- pyridine adsorbed on β-Si3N4(0001) with 6.0 NH2 and 6.0 NH per nm², coverage 0.67 per nm², intact: r²SCAN+rVV10 shortest nonbonded distance from adsorbate N to surface H 2.45 Å
- Mo(NMe2)4 adsorbed on amorphous SiO2 with 2.1 OSiMe3 and 2.1 OH per nm², coverage 0.69 per nm², intact: r²SCAN+rVV10 (remark: one small patch, and a learned potential made the glass; the surface is metastable, as it has a lower form) shortest nonbonded distance from adsorbate N to surface H 2.39 Å
- HfCp(NMe2)3 adsorbed on 4H-SiC(0001), with one OH on each top Si atom, coverage 1.02 per nm², intact: r²SCAN+rVV10 (remark: an idealized termination) shortest nonbonded distance from adsorbate N to surface H 2.42 Å, largest change in Hf-C bond length on adsorption -0.065 Å, largest change in Hf-N bond length on adsorption 0.030 Å, largest change in C-N bond length on adsorption 0.013 Å